Computed values

At the PBEsol on HSE06 geometries level, the (P_Ge–V_Si) defect complex in zinc blende Si0.5Ge0.5 (an ordered alloy, charge 0, spin 1/2, about Cs symmetry, nucleus: Ge with 3 Si at 2.41 to 2.50 Å, 3.64 Å from the atom with the most spin, mean of 2 alike) (remark: rough, as it's sensitive to the k-mesh; the isotropic part lacks core polarization) shows an a_iso(⁷³Ge) of -23.4 MHz and a b(⁷³Ge) (hyperfine tensor with A∥ = a + 2b) of -1.36 MHz.
At the DD-PBE0 on HSE06 geometries level, the point defect N_O in hexagonal germanium(IV) oxide (charge +1, spin 1, about C1 symmetry, nucleus: Ge with 3 O at 1.71 to 1.73 Å and 1 N at 1.93 Å, 1.93 Å from the atom with the most spin) (remark: a lower, rearranged state exists; the isotropic part lacks core polarization) shows an a_iso(⁷³Ge) of 9.52 MHz and a b(⁷³Ge) (hyperfine tensor with A∥ = a + 2b) of 0.34 MHz.
At the PBEsol on HSE06 geometries level, the point defect Ge_i in germanium-I (at the measured lattice, charge +1, spin 1/2, about Cs symmetry, nucleus: Ge with 4 Ge at 2.44 to 2.45 Å, 5.68 Å from the atom with the most spin, mean of 2 alike) (remark: this charge is never the stable one; the isotropic part lacks core polarization) shows an a_iso(⁷³Ge) of -11.6 MHz and a b(⁷³Ge) (hyperfine tensor with A∥ = a + 2b) of -1.11 MHz.
At the PBEsol on HSE06 geometries level, Ge on Si's site next to N on O's site in α-quartz SiO2 (P3221) (charge 0, spin 1/2, about C1 symmetry, nucleus: Ge with 3 O at 1.73 Å and 1 N at 1.80 Å, part of the defect, 1.8 Å from the atom with the most spin) (remark: the isotropic part lacks core polarization) shows an a_iso(⁷³Ge) of 21.8 MHz and a b(⁷³Ge) (hyperfine tensor with A∥ = a + 2b) of -0.60 MHz.